| Compound | Symmetry | Case | Functional | Remark | Formation energy [eV] |
|---|---|---|---|---|---|
| Zn4S2SeTe | P3m1, no. 156 | neutral S vacancy (V(S)) (site 1 of 4), 48-atom supercell, referenced to the pure elements | r2SCAN+SOC | doubtful: it includes the strain energy of another functional's geometry | 4.0 |